Simulation summary

HSE06 on r2SCAN geometries predicts that an In atom (neighbours O at 2.15, 2.21, 2.25, 2.30 and 2.48 Å; H at 1.76 Å; nearest metal Zn at 2.91 Å; 1.76 Å from the defect) at an O vacancy holding two H (charge 0; as two H on metals; the missing O was bonded to 2 Ga and 1 Zn; nearest metals Ga at 1.7 Å, Ga at 1.9 Å, Zn at 3.4 Å, In at 3.9 Å and Ga at 4.1 Å) in amorphous InGaZnO4 of low density (5.24 g/cm³) (remark: such values missed their lab check, which had only other elements; a learned potential made the glass; the sign means little, as η is near 1) has a quadrupole coupling C_Q of ¹¹⁵In of -315 MHz and a field-gradient asymmetry η of 0.96.